According to rev-vdW-DF2, the dissociation of adsorbed N2H4 into adsorbed NH2NH and H on C6H6-precovered Mo(110) (1.7 C6H6 per nm²) (simulation cell of 1.75 nm² in the surface plane) has a breaking N-H bond distance at the TS of 1.29 Å, a TS imaginary mode frequency with a frozen slab (absolute value) of 1159 cm⁻¹, a net atomic Bader charges summed over the adsorbate in the transition state of -0.35 e and a change in forward activation energy on including zero-point energy of -0.16 eV.